Simulation summary

Calculations on the initial uptake of MoO2Cl2 after the inhibitor (diethylamino)trimethylsilane (100 Pa; a layer with a one-molecule gap in each cell wherever it stays) on clean Mo(110) vs. amorphous SiO2 with 4.1 OH/nm² (under 10 Pa of precursor) with transition-state theory on rev-vdW-DF2//r²SCAN+rVV10 (no better than guessing on published processes) (remark: this method missed its lab check on sticking probabilities; first steps on ideal surfaces, not a film's selectivity; one patch of a glass that a learned potential made; the slab has a lower form; this approach missed its lab check on selectivity; uptake on Mo(110) may be too high) yield a log10(R_Mo(110)/R_SiO2) for uptake at 250 °C of 7.5.